Simulation summary

With ωB97M(2) with measured sublimation enthalpies, we obtain for the reaction Ir(hfac)(CO)2(g) + 1/2 Si2H6(g) → Ir(s) + SiH3OC(CF3)(CHC(CF3)(O))(g) + 2 CO(g) (hfac: hexafluoroacetylacetonate) (remark: the same calculation in ωB97M-V missed its lab check) a ΔH(298 K) of reaction of 0.78 eV.
With PBEsol on r2SCAN geometries, we obtain for substitutional Pt on the Ti site in amorphous Ru<sub>50</sub>Ti<sub>50</sub> (mean of the per-site values) (remark: the same calculation in r2SCAN missed its lab check; a learned potential made the glass; only 1 site gave a value; sites were chosen for an easy hop of the host's atom) a ΔQ relative to Ti self-diffusion (ΔE<sub>m</sub> − E<sub>b</sub>, vacancy mechanism, E<sub>b</sub> > 0 for attraction) of 0.16 eV.